Calculations on MgHgS2 (I-42d) with MACE-MPA-0 (machine-learned potential) yield a min. optical phonon freq. at Γ (imag. as negative) of 37.89 cm-1.
Calculations on ordered In$_{0.5}$Al$_{0.5}$P$_{0.5}$Sb$_{0.5}$ (R3m) (-2.4% (0001) biaxial strain) with r²SCAN yield a min. optical phonon freq. at Γ (imag. as negative) of 54.50 cm-1, an orientation-averaged phonon thermal conductivity at 300 K of 13.87 W m-1 K-1, a κ$_{ph}$(300 K) perpendicular to the c axis of 15.91 W m-1 K-1, a κ$_{ph}$ ∥ c at 300 K of 9.772 W m-1 K-1 and a mean κ$_{lat}$ of the monoisotopic crystal at T = 300 K of 13.91 W m-1 K-1.
With MACE-MPA-0 (machine-learned potential), we obtain for SnBi$_2$PbO$_6$ (R3) a min. optical phonon freq. at Γ (imag. as negative) of 64.31 cm-1.
With PBEsol, we obtain for ordered AgBTe$_{0.5}$SSe$_{0.5}$ (C2) (+3.6% equibiaxial strain in (001), other strain components zero) a min. optical phonon freq. at Γ (imag. as negative) of 29.78 cm-1, a ⟨ε$_∞$⟩ of 9.661 and a long-wavelength refractive index n$_∞$ averaged over polarisation directions of 3.108.